DFT results

We ran r²SCAN on NdNa3As (space group P4/nmm) and found that its V/N is 34.8 Å^3/atom.

When Zn3Si4H4Br6 (space group P-3m1) is calculated with HSE, the calculated smallest direct gap is 2.22 eV and the calculated SOC-corrected band gap is 2.09 eV.

We ran r²SCAN on BaCa2 (space group P-3m1) and found that its V/N is 49.3 Å^3/atom.

We ran r2SCAN, harmonic on Li13Cr3Mn2Si10HF10 (space group P4/mmm) and found that its min. optical phonon freq. at Γ (DFT-r2SCAN, neg. if imag.) is 35 cm-1, its r2SCAN frequency of the highest-lying Γ phonon before the LO-TO correction is 1188 cm-1, its minimum r2SCAN phonon frequency at cell-doubling zone-boundary points (negative if imaginary) is 14 cm-1, its frequency of the most unstable phonon mode from r2SCAN (negative, or 0 if all modes are stable) is 0 cm-1, its ω_max (r2SCAN) is 1189 cm-1 and its first moment of the normalized r2SCAN phonon density of states is 328 cm-1.

When Zn2LiCsBr6 (space group P1) is calculated with r2SCAN, static, by perturbation theory, the static powder SHG coefficient is 1.78 pm/V and the static-limit second-order nonlinear coefficient d for identical polarisations at the optimum orientation is 2.86 pm/V.

We ran r²SCAN on β-ZrI2 and found that its magnetic moment per atom is 0.00 μ_B/atom.

We ran GGA-PBEsol on WTi (space group Fd-3m) and found that its V/N is 15.7 Å^3/atom.

When Ni2MgY6 (space group Immm) is calculated with phonons alone in r2SCAN, at 300 K, the electronic mean free path ℓ at T = 300 K calculated with r²SCAN is 1.2 nm.